Computed values

compound & space group & case & functional & result \\
\hline
As$_{3}$GaO$_{12}$TiTl$_{2}$ & P2$_{1}$3 & temperature: 300, mass of: Tl, mass: 23.0 & Boltzmann equation in r2SCAN, with Tl's mass set to 23 & mean lattice thermal conductivity at 300 K by the Boltzmann equation in r2SCAN, with one element's mass changed 1.37 W/(m K); lattice thermal conductivity in its best direction at 300 K by the Boltzmann equation in r2SCAN, with one element's mass changed 1.37 W/(m K); lattice thermal conductivity in its worst direction at 300 K by the Boltzmann equation in r2SCAN, with one element's mass changed 1.37 W/(m K); ratio of the best direction's lattice thermal conductivity to the worst's at 300 K by the Boltzmann equation in r2SCAN, with one element's mass changed 1.00; mean lattice thermal conductivity with one isotope of each element at 300 K by the Boltzmann equation in r2SCAN, with one element's mass changed 1.37 W/(m K); mean width of the phonons, as a share of their frequency, at 300 K by the Boltzmann equation in r2SCAN, with one element's mass changed 7.39 % \\
3R-MoS$_{2}$ & R3m & temperature: 300, mass of: S, mass: 16.0 & Boltzmann equation in r2SCAN+rVV10, with S's mass set to 16 & mean lattice thermal conductivity at 300 K by the Boltzmann equation in r2SCAN, with one element's mass changed 97.81 W/(m K); lattice thermal conductivity in its best direction at 300 K by the Boltzmann equation in r2SCAN, with one element's mass changed 145.18 W/(m K); lattice thermal conductivity in its worst direction at 300 K by the Boltzmann equation in r2SCAN, with one element's mass changed 3.08 W/(m K); ratio of the best direction's lattice thermal conductivity to the worst's at 300 K by the Boltzmann equation in r2SCAN, with one element's mass changed 47.13; mean lattice thermal conductivity with one isotope of each element at 300 K by the Boltzmann equation in r2SCAN, with one element's mass changed 205.12 W/(m K); mean width of the phonons, as a share of their frequency, at 300 K by the Boltzmann equation in r2SCAN, with one element's mass changed 0.16 % \\
chalcopyrite-type GeP$_{2}$Zn & - & temperature: 300, mass of: Zn, mass: 9.0 & Boltzmann equation in r2SCAN, with Zn's mass set to 9 & mean lattice thermal conductivity at 300 K by the Boltzmann equation in r2SCAN, with one element's mass changed 50.66 W/(m K); lattice thermal conductivity in its best direction at 300 K by the Boltzmann equation in r2SCAN, with one element's mass changed 50.89 W/(m K); lattice thermal conductivity in its worst direction at 300 K by the Boltzmann equation in r2SCAN, with one element's mass changed 50.55 W/(m K); ratio of the best direction's lattice thermal conductivity to the worst's at 300 K by the Boltzmann equation in r2SCAN, with one element's mass changed 1.01; mean lattice thermal conductivity with one isotope of each element at 300 K by the Boltzmann equation in r2SCAN, with one element's mass changed 58.01 W/(m K); mean width of the phonons, as a share of their frequency, at 300 K by the Boltzmann equation in r2SCAN, with one element's mass changed 0.36 % \\
As$_{2}$Ba$_{4}$Pd & I$\bar{4}$2d & temperature: 300, mass of: As, mass: 31.0 & Boltzmann equation in r2SCAN+rVV10, with As's mass set to 31 & mean lattice thermal conductivity at 300 K by the Boltzmann equation in r2SCAN, with one element's mass changed 1.23 W/(m K); lattice thermal conductivity in its best direction at 300 K by the Boltzmann equation in r2SCAN, with one element's mass changed 1.37 W/(m K); lattice thermal conductivity in its worst direction at 300 K by the Boltzmann equation in r2SCAN, with one element's mass changed 1.16 W/(m K); ratio of the best direction's lattice thermal conductivity to the worst's at 300 K by the Boltzmann equation in r2SCAN, with one element's mass changed 1.19; mean lattice thermal conductivity with one isotope of each element at 300 K by the Boltzmann equation in r2SCAN, with one element's mass changed 1.23 W/(m K); mean width of the phonons, as a share of their frequency, at 300 K by the Boltzmann equation in r2SCAN, with one element's mass changed 2.36 % \\
BeGa2GeN4 & Pmn21 & temperature: 300, mass of: Be, mass: 24.3 & Boltzmann equation in r2SCAN, with Be's mass set to 24.3 & mean lattice thermal conductivity at 300 K by the Boltzmann equation in r2SCAN, with one element's mass changed 71.07 W/(m K); lattice thermal conductivity in its best direction at 300 K by the Boltzmann equation in r2SCAN, with one element's mass changed 76.29 W/(m K); lattice thermal conductivity in its worst direction at 300 K by the Boltzmann equation in r2SCAN, with one element's mass changed 64.30 W/(m K); ratio of the best direction's lattice thermal conductivity to the worst's at 300 K by the Boltzmann equation in r2SCAN, with one element's mass changed 1.19; mean lattice thermal conductivity with one isotope of each element at 300 K by the Boltzmann equation in r2SCAN, with one element's mass changed 74.79 W/(m K); mean width of the phonons, as a share of their frequency, at 300 K by the Boltzmann equation in r2SCAN, with one element's mass changed 0.43 % \\
Al$_{2}$P$_{4}$SnZn & I$\bar{4}$ & temperature: 300, mass of: Al, mass: 69.7 & Boltzmann equation in r2SCAN+rVV10, with Al's mass set to 69.7 & mean lattice thermal conductivity at 300 K by the Boltzmann equation in r2SCAN, with one element's mass changed 44.09 W/(m K); lattice thermal conductivity in its best direction at 300 K by the Boltzmann equation in r2SCAN, with one element's mass changed 44.83 W/(m K); lattice thermal conductivity in its worst direction at 300 K by the Boltzmann equation in r2SCAN, with one element's mass changed 42.61 W/(m K); ratio of the best direction's lattice thermal conductivity to the worst's at 300 K by the Boltzmann equation in r2SCAN, with one element's mass changed 1.05; mean lattice thermal conductivity with one isotope of each element at 300 K by the Boltzmann equation in r2SCAN, with one element's mass changed 48.99 W/(m K); mean width of the phonons, as a share of their frequency, at 300 K by the Boltzmann equation in r2SCAN, with one element's mass changed 0.51 % \\
CdCl$_{6}$Mg$_{2}$ & P$\bar{3}$1m & temperature: 300, mass of: Cd, mass: 24.3 & Boltzmann equation in r2SCAN+rVV10, with Cd's mass set to 24.3 & mean lattice thermal conductivity at 300 K by the Boltzmann equation in r2SCAN, with one element's mass changed 4.66 W/(m K); lattice thermal conductivity in its best direction at 300 K by the Boltzmann equation in r2SCAN, with one element's mass changed 6.38 W/(m K); lattice thermal conductivity in its worst direction at 300 K by the Boltzmann equation in r2SCAN, with one element's mass changed 1.21 W/(m K); ratio of the best direction's lattice thermal conductivity to the worst's at 300 K by the Boltzmann equation in r2SCAN, with one element's mass changed 5.28; mean lattice thermal conductivity with one isotope of each element at 300 K by the Boltzmann equation in r2SCAN, with one element's mass changed 4.72 W/(m K); mean width of the phonons, as a share of their frequency, at 300 K by the Boltzmann equation in r2SCAN, with one element's mass changed 2.81 % \\
Ga$_{3}$H$_{2}$N$_{3}$Na$_{2}$ & R3m & temperature: 300, mass of: Na, mass: 7.0 & Boltzmann equation in r2SCAN, with Na's mass set to 7 & mean lattice thermal conductivity at 300 K by the Boltzmann equation in r2SCAN, with one element's mass changed 31.80 W/(m K); lattice thermal conductivity in its best direction at 300 K by the Boltzmann equation in r2SCAN, with one element's mass changed 46.00 W/(m K); lattice thermal conductivity in its worst direction at 300 K by the Boltzmann equation in r2SCAN, with one element's mass changed 3.39 W/(m K); ratio of the best direction's lattice thermal conductivity to the worst's at 300 K by the Boltzmann equation in r2SCAN, with one element's mass changed 13.57; mean lattice thermal conductivity with one isotope of each element at 300 K by the Boltzmann equation in r2SCAN, with one element's mass changed 33.36 W/(m K); mean width of the phonons, as a share of their frequency, at 300 K by the Boltzmann equation in r2SCAN, with one element's mass changed 0.85 % \\
3R-S$_{2}$W & - & temperature: 300, mass of: W, mass: 96.0 & Boltzmann equation in r2SCAN+D4, with W's mass set to 96 & mean lattice thermal conductivity at 300 K by the Boltzmann equation in r2SCAN, with one element's mass changed 90.77 W/(m K); mean lattice thermal conductivity with one isotope of each element at 300 K by the Boltzmann equation in r2SCAN, with one element's mass changed 94.98 W/(m K); mean width of the phonons, as a share of their frequency, at 300 K by the Boltzmann equation in r2SCAN, with one element's mass changed 0.18 %; share of the lattice thermal conductivity that is tunnelling between modes at 300 K by the Boltzmann equation in r2SCAN, with one element's mass changed 0.02 %; share of the heat-carrying phonons' scattering that is by four-phonon collisions at 300 K by the Boltzmann equation in r2SCAN, with one element's mass changed 2.3 %; free path beyond which half of the heat is carried at 300 K by the Boltzmann equation in r2SCAN, with one element's mass changed 202.9 nm \\
FMgO$_{2}$Y & R3m & temperature: 300, mass of: Mg, mass: 89.0 & Boltzmann equation in r2SCAN, with Mg's mass set to 89 & mean lattice thermal conductivity at 300 K by the Boltzmann equation in r2SCAN, with one element's mass changed 14.22 W/(m K); lattice thermal conductivity in its best direction at 300 K by the Boltzmann equation in r2SCAN, with one element's mass changed 14.25 W/(m K); lattice thermal conductivity in its worst direction at 300 K by the Boltzmann equation in r2SCAN, with one element's mass changed 14.20 W/(m K); ratio of the best direction's lattice thermal conductivity to the worst's at 300 K by the Boltzmann equation in r2SCAN, with one element's mass changed 1.00; mean lattice thermal conductivity with one isotope of each element at 300 K by the Boltzmann equation in r2SCAN, with one element's mass changed 14.50 W/(m K); mean width of the phonons, as a share of their frequency, at 300 K by the Boltzmann equation in r2SCAN, with one element's mass changed 1.90 % \\
In2AsP & P-4m2 & temperature: 300, mass of: P, mass: 14.0 & Boltzmann equation in r2SCAN+rVV10, with P's mass set to 14 & mean lattice thermal conductivity at 300 K by the Boltzmann equation in r2SCAN, with one element's mass changed 32.14 W/(m K); lattice thermal conductivity in its best direction at 300 K by the Boltzmann equation in r2SCAN, with one element's mass changed 33.09 W/(m K); lattice thermal conductivity in its worst direction at 300 K by the Boltzmann equation in r2SCAN, with one element's mass changed 30.24 W/(m K); ratio of the best direction's lattice thermal conductivity to the worst's at 300 K by the Boltzmann equation in r2SCAN, with one element's mass changed 1.09; mean lattice thermal conductivity with one isotope of each element at 300 K by the Boltzmann equation in r2SCAN, with one element's mass changed 32.23 W/(m K); mean width of the phonons, as a share of their frequency, at 300 K by the Boltzmann equation in r2SCAN, with one element's mass changed 0.80 % \\
HfO$_{4}$Zr & Cmmm & temperature: 300, grain: 20, mass of: Hf, mass: 118.7 & Boltzmann equation in r2SCAN, with Hf's mass set to 118.7 & mean lattice thermal conductivity at 300 K by the Boltzmann equation in r2SCAN, with one element's mass changed 20.62 W/(m K); lattice thermal conductivity in its best direction at 300 K by the Boltzmann equation in r2SCAN, with one element's mass changed 27.99 W/(m K); lattice thermal conductivity in its worst direction at 300 K by the Boltzmann equation in r2SCAN, with one element's mass changed 16.74 W/(m K); ratio of the best direction's lattice thermal conductivity to the worst's at 300 K by the Boltzmann equation in r2SCAN, with one element's mass changed 1.67; mean lattice thermal conductivity with one isotope of each element at 300 K by the Boltzmann equation in r2SCAN, with one element's mass changed 20.83 W/(m K); mean width of the phonons, as a share of their frequency, at 300 K by the Boltzmann equation in r2SCAN, with one element's mass changed 1.78 % \\
ScBeCF & R-3m & temperature: 300, mass of: F, mass: 1.0 & Boltzmann equation in r2SCAN+rVV10, with F's mass set to 1 & mean lattice thermal conductivity at 300 K by the Boltzmann equation in r2SCAN, with one element's mass changed 29.36 W/(m K); mean lattice thermal conductivity with one isotope of each element at 300 K by the Boltzmann equation in r2SCAN, with one element's mass changed 29.37 W/(m K); mean width of the phonons, as a share of their frequency, at 300 K by the Boltzmann equation in r2SCAN, with one element's mass changed 1.00 %; share of the lattice thermal conductivity that is tunnelling between modes at 300 K by the Boltzmann equation in r2SCAN, with one element's mass changed 0.52 %; share of the heat-carrying phonons' scattering that is by four-phonon collisions at 300 K by the Boltzmann equation in r2SCAN, with one element's mass changed 1.7 %; free path beyond which half of the heat is carried at 300 K by the Boltzmann equation in r2SCAN, with one element's mass changed 60.2 nm \\
hexagonal GaO$_{3}$Y & P6$_{3}$cm & temperature: 300, mass of: Ga, mass: 114.8 & Boltzmann equation in r2SCAN, with Ga's mass set to 114.8 & mean lattice thermal conductivity at 300 K by the Boltzmann equation in r2SCAN, with one element's mass changed 10.62 W/(m K); lattice thermal conductivity in its best direction at 300 K by the Boltzmann equation in r2SCAN, with one element's mass changed 13.30 W/(m K); lattice thermal conductivity in its worst direction at 300 K by the Boltzmann equation in r2SCAN, with one element's mass changed 9.28 W/(m K); ratio of the best direction's lattice thermal conductivity to the worst's at 300 K by the Boltzmann equation in r2SCAN, with one element's mass changed 1.43; mean lattice thermal conductivity with one isotope of each element at 300 K by the Boltzmann equation in r2SCAN, with one element's mass changed 10.72 W/(m K); mean width of the phonons, as a share of their frequency, at 300 K by the Boltzmann equation in r2SCAN, with one element's mass changed 2.68 % \\
MgSiF6 & R-3 & temperature: 300, mass of: Si, mass: 195.1 & Boltzmann equation in r2SCAN, with Si's mass set to 195.1 & mean lattice thermal conductivity at 300 K by the Boltzmann equation in r2SCAN, with one element's mass changed 8.74 W/(m K); lattice thermal conductivity in its best direction at 300 K by the Boltzmann equation in r2SCAN, with one element's mass changed 10.08 W/(m K); lattice thermal conductivity in its worst direction at 300 K by the Boltzmann equation in r2SCAN, with one element's mass changed 8.07 W/(m K); ratio of the best direction's lattice thermal conductivity to the worst's at 300 K by the Boltzmann equation in r2SCAN, with one element's mass changed 1.25; mean lattice thermal conductivity with one isotope of each element at 300 K by the Boltzmann equation in r2SCAN, with one element's mass changed 8.87 W/(m K); mean width of the phonons, as a share of their frequency, at 300 K by the Boltzmann equation in r2SCAN, with one element's mass changed 1.89 % \\
AlC$_{2}$P & I$\bar{4}$2d & temperature: 300, grain: 20, mass of: Al, mass: 10.8 & Boltzmann equation in r2SCAN, with Al's mass set to 10.8 & mean lattice thermal conductivity at 300 K by the Boltzmann equation in r2SCAN, with one element's mass changed 288.78 W/(m K); lattice thermal conductivity in its best direction at 300 K by the Boltzmann equation in r2SCAN, with one element's mass changed 306.81 W/(m K); lattice thermal conductivity in its worst direction at 300 K by the Boltzmann equation in r2SCAN, with one element's mass changed 279.77 W/(m K); ratio of the best direction's lattice thermal conductivity to the worst's at 300 K by the Boltzmann equation in r2SCAN, with one element's mass changed 1.10; mean lattice thermal conductivity with one isotope of each element at 300 K by the Boltzmann equation in r2SCAN, with one element's mass changed 290.90 W/(m K); mean width of the phonons, as a share of their frequency, at 300 K by the Boltzmann equation in r2SCAN, with one element's mass changed 0.10 % \\
BaSrGe & Pnma & temperature: 300, mass of: Ba, mass: 226.0 & Boltzmann equation in r2SCAN, with Ba's mass set to 226 & mean lattice thermal conductivity at 300 K by the Boltzmann equation in r2SCAN, with one element's mass changed 0.87 W/(m K); lattice thermal conductivity in its best direction at 300 K by the Boltzmann equation in r2SCAN, with one element's mass changed 0.96 W/(m K); lattice thermal conductivity in its worst direction at 300 K by the Boltzmann equation in r2SCAN, with one element's mass changed 0.75 W/(m K); ratio of the best direction's lattice thermal conductivity to the worst's at 300 K by the Boltzmann equation in r2SCAN, with one element's mass changed 1.29; mean lattice thermal conductivity with one isotope of each element at 300 K by the Boltzmann equation in r2SCAN, with one element's mass changed 0.88 W/(m K); mean width of the phonons, as a share of their frequency, at 300 K by the Boltzmann equation in r2SCAN, with one element's mass changed 2.49 % \\
Ge$_{7}$O$_{16}$Ti & Cmmm & temperature: 300, mass of: Ti, mass: 54.9 & Boltzmann equation in r2SCAN, with Ti's mass set to 54.9 & mean lattice thermal conductivity at 300 K by the Boltzmann equation in r2SCAN, with one element's mass changed 26.90 W/(m K); lattice thermal conductivity in its best direction at 300 K by the Boltzmann equation in r2SCAN, with one element's mass changed 30.88 W/(m K); lattice thermal conductivity in its worst direction at 300 K by the Boltzmann equation in r2SCAN, with one element's mass changed 24.86 W/(m K); ratio of the best direction's lattice thermal conductivity to the worst's at 300 K by the Boltzmann equation in r2SCAN, with one element's mass changed 1.24; mean lattice thermal conductivity with one isotope of each element at 300 K by the Boltzmann equation in r2SCAN, with one element's mass changed 27.78 W/(m K); mean width of the phonons, as a share of their frequency, at 300 K by the Boltzmann equation in r2SCAN, with one element's mass changed 1.15 % \\
andalusite (Al$_{2}$O$_{5}$Si) & - & temperature: 300, grain: 20, mass of: Al, mass: 9.0 & Boltzmann equation in r2SCAN, with Al's mass set to 9 & mean lattice thermal conductivity at 300 K by the Boltzmann equation in r2SCAN, with one element's mass changed 13.43 W/(m K); lattice thermal conductivity in its best direction at 300 K by the Boltzmann equation in r2SCAN, with one element's mass changed 16.31 W/(m K); lattice thermal conductivity in its worst direction at 300 K by the Boltzmann equation in r2SCAN, with one element's mass changed 8.42 W/(m K); ratio of the best direction's lattice thermal conductivity to the worst's at 300 K by the Boltzmann equation in r2SCAN, with one element's mass changed 1.94; mean lattice thermal conductivity with one isotope of each element at 300 K by the Boltzmann equation in r2SCAN, with one element's mass changed 13.53 W/(m K); mean width of the phonons, as a share of their frequency, at 300 K by the Boltzmann equation in r2SCAN, with one element's mass changed 1.39 % \\
LiNbO$_{2}$ & P6$_{3}$/mmc & temperature: 300, mass of: Nb, mass: 58.9 & Boltzmann equation in r2SCAN, with Nb's mass set to 58.9 & mean lattice thermal conductivity at 300 K by the Boltzmann equation in r2SCAN, with one element's mass changed 18.07 W/(m K); lattice thermal conductivity in its best direction at 300 K by the Boltzmann equation in r2SCAN, with one element's mass changed 24.19 W/(m K); lattice thermal conductivity in its worst direction at 300 K by the Boltzmann equation in r2SCAN, with one element's mass changed 5.83 W/(m K); ratio of the best direction's lattice thermal conductivity to the worst's at 300 K by the Boltzmann equation in r2SCAN, with one element's mass changed 4.15; mean lattice thermal conductivity with one isotope of each element at 300 K by the Boltzmann equation in r2SCAN, with one element's mass changed 18.54 W/(m K); mean width of the phonons, as a share of their frequency, at 300 K by the Boltzmann equation in r2SCAN, with one element's mass changed 1.60 % \\
ScTaO4 & I-4m2 & temperature: 300, mass of: Ta, mass: 121.8 & Boltzmann equation in r2SCAN, with Ta's mass set to 121.8 & mean lattice thermal conductivity at 300 K by the Boltzmann equation in r2SCAN, with one element's mass changed 12.57 W/(m K); lattice thermal conductivity in its best direction at 300 K by the Boltzmann equation in r2SCAN, with one element's mass changed 16.29 W/(m K); lattice thermal conductivity in its worst direction at 300 K by the Boltzmann equation in r2SCAN, with one element's mass changed 5.14 W/(m K); ratio of the best direction's lattice thermal conductivity to the worst's at 300 K by the Boltzmann equation in r2SCAN, with one element's mass changed 3.17; mean lattice thermal conductivity with one isotope of each element at 300 K by the Boltzmann equation in r2SCAN, with one element's mass changed 12.58 W/(m K); mean width of the phonons, as a share of their frequency, at 300 K by the Boltzmann equation in r2SCAN, with one element's mass changed 1.92 % \\
chalcopyrite BeN$_{2}$Si & I$\bar{4}$2d & temperature: 300, mass of: Si, mass: 12.0 & Boltzmann equation in r2SCAN, with Si's mass set to 12 & mean lattice thermal conductivity at 300 K by the Boltzmann equation in r2SCAN, with one element's mass changed 286.44 W/(m K); lattice thermal conductivity in its best direction at 300 K by the Boltzmann equation in r2SCAN, with one element's mass changed 312.21 W/(m K); lattice thermal conductivity in its worst direction at 300 K by the Boltzmann equation in r2SCAN, with one element's mass changed 273.56 W/(m K); ratio of the best direction's lattice thermal conductivity to the worst's at 300 K by the Boltzmann equation in r2SCAN, with one element's mass changed 1.14; mean lattice thermal conductivity with one isotope of each element at 300 K by the Boltzmann equation in r2SCAN, with one element's mass changed 293.83 W/(m K); mean width of the phonons, as a share of their frequency, at 300 K by the Boltzmann equation in r2SCAN, with one element's mass changed 0.12 % \\
MoS$_{4}$W & Pmmn & temperature: 300, mass of: Mo, mass: 183.8 & Boltzmann equation in r2SCAN+rVV10, with Mo's mass set to 183.8 & mean lattice thermal conductivity at 300 K by the Boltzmann equation in r2SCAN, with one element's mass changed 78.82 W/(m K); lattice thermal conductivity in its best direction at 300 K by the Boltzmann equation in r2SCAN, with one element's mass changed 119.78 W/(m K); lattice thermal conductivity in its worst direction at 300 K by the Boltzmann equation in r2SCAN, with one element's mass changed 2.09 W/(m K); ratio of the best direction's lattice thermal conductivity to the worst's at 300 K by the Boltzmann equation in r2SCAN, with one element's mass changed 57.19; mean lattice thermal conductivity with one isotope of each element at 300 K by the Boltzmann equation in r2SCAN, with one element's mass changed 129.80 W/(m K); mean width of the phonons, as a share of their frequency, at 300 K by the Boltzmann equation in r2SCAN, with one element's mass changed 0.17 % \\
B$_{3}$LaO$_{9}$Ra$_{3}$ & R$\bar{3}$ & temperature: 300, mass of: Ra, mass: 137.3 & Boltzmann equation in r2SCAN, with Ra's mass set to 137.3 & mean lattice thermal conductivity at 300 K by the Boltzmann equation in r2SCAN, with one element's mass changed 1.03 W/(m K); lattice thermal conductivity in its best direction at 300 K by the Boltzmann equation in r2SCAN, with one element's mass changed 1.11 W/(m K); lattice thermal conductivity in its worst direction at 300 K by the Boltzmann equation in r2SCAN, with one element's mass changed 1.00 W/(m K); ratio of the best direction's lattice thermal conductivity to the worst's at 300 K by the Boltzmann equation in r2SCAN, with one element's mass changed 1.11; mean lattice thermal conductivity with one isotope of each element at 300 K by the Boltzmann equation in r2SCAN, with one element's mass changed 1.04 W/(m K); mean width of the phonons, as a share of their frequency, at 300 K by the Boltzmann equation in r2SCAN, with one element's mass changed 4.90 % \\